{"compound": "Nb at the Cu(111)/TaN(0001) coincidence interface with N-terminated WC-type TaN", "system": "most open Cu site substituted (one solute per 0.66 nm²), 4:3 commensurate cells, misorientation 30°, TaN strains -0.6% and -0.6%", "method": "r²SCAN", "remark": "not checked against measurements; an idealized interface, with no sites tried inside the TaN; may depend strongly on the coverage; the two sides sheared, so it depends on the coverage", "energy of the segregated solute minus that of the solute on a substitutional site in bulk Cu [eV]": 0.03}
{"compound": "fcc Cu symmetric tilt Σ5 (210)/[001] GB with Cr solute", "system": "solute coverage of one atom per 0.86 nm²", "method": "RPBE", "remark": "the same calculation in r2SCAN missed its lab check", "energy change on moving the solute from a substitutional site in bulk Cu to the most stable segregation site [eV]": -0.22}